Computed values

## Al(CH₃) adsorbed on the Mo (321) facet
rev-vdW-DF2 results
shortest Al-Mo distance (adsorbate Al, surface Mo): 2.62 angstrom
shortest C-Mo distance (adsorbate C, surface Mo): 2.59 angstrom
r(Al–C) within the adsorbate: 2.05 angstrom
longest carbon-hydrogen bond length in the adsorbate: 1.12 angstrom

## CH2CCH2 adsorbed on Pt(111)
rev-vdW-DF2 results
remark: this method missed its lab check
adsorption energy ΔE_ads (exothermic negative): -2.42 eV
ΔE_form (ref. CH₄(g) and H₂(g)): 2.29 eV

## HF + SiF₃(CH₂SiH₃) reaction yielding SiH₃(CH₃) + SiF₄ in water, in pure water, 1 M undissociated molecules, continuum solvation only
ωB97M-V/SMD//B3LYP-D4 results
remark: checked against only a few measurements; the continuum hydrates HF too weakly
ΔG of reaction (25 °C): -93.4 kJ/mol
electronic reaction energy ΔE: -89.0 kJ/mol

## bare W(110) versus amorphous Si₃N₄ with surface densities of 4.3 nm⁻² NH₂ and 4.3 nm⁻² NH, initial uptake of tetrakis(dimethylamido)hafnium after the inhibitor 1,3-dimethylimidazol-2-ylidene (100 Pa; a layer with a one-molecule gap in each cell wherever it stays), at 10 Pa precursor
transition-state theory on optB88-vdW//r2SCAN+rVV10 (no better than guessing on published processes) results
remark: r2SCAN+rVV10 missed its lab check on sticking probabilities; first steps on ideal surfaces, not a film's selectivity; one patch of a glass that a learned potential made; the slab has a lower form; this approach missed its lab check on selectivity; uptake on W(110) is rough
log10 uptake rate on W(110) minus log10 uptake rate on Si₃N₄ at 150 °C: -4.6
log10 uptake rate on W(110) minus log10 uptake rate on Si₃N₄ at 250 °C: -4.1
log10 uptake rate on W(110) minus log10 uptake rate on Si₃N₄ at 350 °C: -3.5

## layered hexagonal AlN doped with 8.33 cat% Gd, held flat, Al₄₄Gd₄N₄₈ SQS supercell, one configuration, coherent with wurtzite (0001) at +2% biaxial strain
r2SCAN+rVV10 results
V per cation: 20.09 Å^3
c/a ratio: 1.374
σ∥ (mean in-plane stress, tensile positive): -17.4 GPa

## pristine (0001) facet of β-phase Si₃N₄, C atom (bonded to H and 2 C, and to N of the surface; C-C 1.46 to 1.57 Å, C-surface N 1.54 Å) of intact adsorbed aniline, at a coverage of 0.67/nm²
HSE06 ΔSCF on r2SCAN+rVV10 geometries results
remark: its lab check passed, but had no case like this; the surface is metastable, as it has a lower form
binding energy Eb of the carbon 1s level with respect to the vacuum level of the surface without adsorbates (calibrated to one measured line): 292.16 eV

## breakup of adsorbed SiI₃N(C(CH₃)(NCH(CH₃)₂))(CH(CH₃)₂) into surface-bound iPr-amd and SiI₃ fragments on the Ni-terminated δ-Ni₂Si(100) slab (bulk axes b < a < c), iPr-amd: N,N'-diisopropylacetamidinate
r2SCAN+rVV10//rev-vdW-DF2 results
remark: the same calculation in rev-vdW-DF2 missed its lab check; a lower, chelated state may have been missed; the path may rise further; only an estimate, as no saddle converged; further bonds break past the saddle
reaction barrier measured from the adsorbed reactant: 0.07 eV

## initially bare (110)-oriented GaAs after a surface uptake of 6.7 × 10¹⁴ HF/cm², 1.35 nm² surface cell
r2SCAN+rVV10 results
average Bader charge on added F atoms coordinated to 1 Ga: -0.75 e
mean F-Ga bond length for added fluorine bonded to 1 Ga: 1.786 angstrom

## amorphous mixed oxide of indium, gallium and zinc in the atomic proportions 5:1:6, In atom (neighbours O at 2.11, 2.12, 2.13, 2.15 and 2.25 Å; nearest metal Zn at 2.99 Å; 2.02 Å from the defect) at an O vacancy holding one H (charge 0; as H on metal; the missing O was bonded to 2 In and 2 Zn; nearest metals In at 1.8 Å, In at 2.0 Å, In at 2.5 Å, Zn at 2.5 Å and Zn at 2.8 Å)
HSE06 on r2SCAN geometries results
remark: not checked against measurements; a learned potential made the glass; it may ionize in a larger cell; this method's Ga and In couplings were 30 to 70% too small in two measured radicals; the isotropic part lacks core polarization; this form is never the stable one in HSE06
¹¹⁵In Fermi contact hyperfine coupling: 832 MHz
principal hyperfine parameter Aii of ¹¹⁵In (smallest in magnitude): 789 MHz
middle eigenvalue of the In-115 hyperfine matrix (ordered by magnitude): 792 MHz
¹¹⁵In A-tensor principal value (largest by absolute value): 915 MHz

## gas-phase reaction YCp3(CO) → YCp3 + CO
ωB97M(2)//PBE0-D3(BJ) results
remark: not checked against measurements
BDE_298: 43.0 kJ/mol

## AlBr2I adsorbed on Al-terminated γ-TiAl(110)
detailed balance with unit sticking on rev-vdW-DF2 results
remark: this method missed its lab check on binding energies
base-10 logarithm of the desorption rate constant in s⁻¹ at 200 °C: -5.2
base-10 logarithm of the desorption rate constant in s⁻¹ at 300 °C: -1.3
base-10 logarithm of the desorption rate constant in s⁻¹ at 400 °C: 1.4

## cassiterite (stannic oxide), Cl interstitial defect
HSE06 results
nearest-neighbor Cl-O distance (charge state +3): 1.61 angstrom
nearest-neighbor Cl-O distance (charge state +1): 1.84 angstrom
nearest-neighbor Cl-O distance (charge state -1): 2.45 angstrom